Computed values

BeTe [P42/mnm, No. 136], [110] axis strained uniaxially by +1% / GFN1-xTB (tight binding) / volume per atom: 23 Å3/atom
MgGeZn3O5 [Imm2, No. 44] / DFT-r2SCAN / volume per atom: 13 Å3/atom